{"compound": "Pd2AuAg2In2(110) surface", "space_group": "#12", "system": "film thickness 11.3 Å", "method": "HSE06", "WF [eV]": 4.04}
{"compound": "YInSn(11-20) surface", "space_group": "#156", "system": "film thickness 9.1 Å", "method": "PBEsol", "WF [eV]": 3.82}
{"compound": "Nb8Mo", "system": "(110) film, thickness ≈ 14 Å", "method": "HSE06", "WF [eV]": 4.67}
{"compound": "CuZn3Ga(100) surface", "space_group": "#63", "system": "film thickness 8.6 Å", "method": "rev-vdW-DF2", "WF [eV]": 4.71}